First-principles data

* thermal ALD of Ru on Ru(0001) from Ru(C6H6)(tmm), then O3, then H2, doses: 10 Pa for 2 s then 100 Pa for 10 s then 100 Pa for 10 s, with 5 s purges, tmm: trimethylenemethane: a mean-field microkinetic model on optB88-vdW//rev-vdW-DF2 (worse than guessing on published processes) (remark: this model missed its lab check; the model has no sink for the precursor's carbon, so any that stays limits growth; self-limited growth) net Ru growth per cycle at 200 °C 3.9 atoms/nm², net Ru growth per cycle at 300 °C 3.4 atoms/nm², net Ru growth per cycle at 400 °C 2.3 atoms/nm²
* thermal ALD of RuSi on Ru/Si-terminated CsCl-type RuSi(110) from Ru(acac)2(CO)2, then Si2H6, doses: 10 Pa for 2 s then 100 Pa for 10 s, with 5 s purges, acac: acetylacetonate: a mean-field microkinetic model on r²SCAN+rVV10//rev-vdW-DF2 (worse than guessing on published processes) (remark: this model missed its lab check; the model has no sink for the precursor's carbon, so any that stays limits growth; saturation is unsure, as dense layers rebuild the surface; no growth of RuSi, with solid SiO2 favoured; that may be false, as this functional puts deposition too far uphill; not yet steady) net Ru growth per cycle at 100 °C 0.00 atoms/nm², net Si growth per cycle at 100 °C 0.0065 atoms/nm²